When the (101) surface of Ti4VGe3 (I4/mcm) (6.6 Å film) is calculated with DFT (PBEsol), the density of electronic states g(E) within roughly 0.2 eV on either side of the Fermi level is 1.133 states/eV per atom.

When the (100) surface plane of SrCo2PAs (No. 107) (t_film = 7.6 Å) is calculated with DFT (PBEsol), the density of electronic states g(E) within roughly 0.2 eV on either side of the Fermi level is 0.569 states/eV per atom and the highest spin magnetic moment among all atomic sites is 0.000 μ_B.

We ran DFT (r2SCAN) on the (110) surface of VCr3 (Cmcm) (9.3 Å film) and found that its density of electronic states g(E) within roughly 0.2 eV on either side of the Fermi level is 0.735 states/eV per atom.

When a slab cut parallel to the (10-10) plane of Mn3Ga (about 9 Å thick, with aluminum in place of the outermost gallium) is calculated with hybrid DFT (HSE06) (remark: doubtful: the result may owe much to the strain of another method's geometry), the density of electronic states g(E) within roughly 0.2 eV on either side of the Fermi level is 0.426 states/eV per atom and the spin polarization near the Fermi level is -43.21 %.

We ran DFT (r2SCAN) on the (100) surface plane of RuZn3 (No. 139) (t_film = 7.4 Å) and found that its density of electronic states g(E) within roughly 0.2 eV on either side of the Fermi level is 0.584 states/eV per atom.

When the (11-20) surface plane of CoCu (No. 166) (t_film = 7.4 Å) is calculated with r2SCAN+rVV10, the density of electronic states g(E) within roughly 0.2 eV on either side of the Fermi level is 0.611 states/eV per atom, the spin polarization near the Fermi level is -42.14 % and the highest spin magnetic moment among all atomic sites is 2.099 μ_B.

Experiment gives Fe3Ga (Fm-3m) an ordered moment of 2.18 μB (for Fe, 298 K, site D). When D019 Fe3Ga (P63/mmc) is calculated with GAM, the density of electronic states g(E) within roughly 0.2 eV on either side of the Fermi level is 0.708 states/eV per atom, the spin polarization near the Fermi level is -45.71 % and the highest spin magnetic moment among all atomic sites is 2.460 μ_B.

We ran DFT (r2SCAN) on the (11-20) surface plane of PtCu2Al2 (No. 156) (t_film = 4.1 Å) (remark: doubtful) and found that its density of electronic states g(E) within roughly 0.2 eV on either side of the Fermi level is 0.556 states/eV per atom.

We ran N12 on NbMo2S5Se (No. 8) and found that its density of electronic states g(E) within roughly 0.2 eV on either side of the Fermi level is 0.328 states/eV per atom.

We ran r2SCAN+SOC on the (110) surface plane of La2ScAg (No. 99) (t_film = 5.0 Å) and found that its density of electronic states g(E) within roughly 0.2 eV on either side of the Fermi level is 1.204 states/eV per atom.

We ran hybrid DFT (HSE06) on the (100) surface plane of MgTiIrPt (No. 119) (t_film = 8.3 Å) and found that its density of electronic states g(E) within roughly 0.2 eV on either side of the Fermi level is 0.573 states/eV per atom.

We ran DFT (r2SCAN) on a slab cut parallel to the (110) plane of Fe4Ir (approx. thickness: 9 Å, orientation: {310} (parent cubic basis), substitution: Ru for outermost Fe) and found that its density of electronic states g(E) within roughly 0.2 eV on either side of the Fermi level is 0.693 states/eV per atom, its spin polarization near the Fermi level is -0.25 % and its highest spin magnetic moment among all atomic sites is 3.240 μ_B.

When the (001) surface plane of ZrNi2Ge3 (No. 139) (t_film = 11.9 Å) is calculated with DFT (r2SCAN), the density of electronic states g(E) within roughly 0.2 eV on either side of the Fermi level is 0.598 states/eV per atom.

When the (100) surface plane of V-phase Sc2AlSi2 (t_film = 9.8 Å) is calculated with r2SCAN+rVV10 (remark: doubtful), the density of electronic states g(E) within roughly 0.2 eV on either side of the Fermi level is 0.591 states/eV per atom.

We ran r2SCAN+SOC on BaRhAg2In4 (No. 166) and found that its density of electronic states g(E) within roughly 0.2 eV on either side of the Fermi level is 0.372 states/eV per atom.

When the (100) surface plane of In6GaSn2 (No. 12) (t_film = 18.6 Å) is calculated with DFT (r2SCAN) (remark: doubtful), the density of electronic states g(E) within roughly 0.2 eV on either side of the Fermi level is 0.407 states/eV per atom.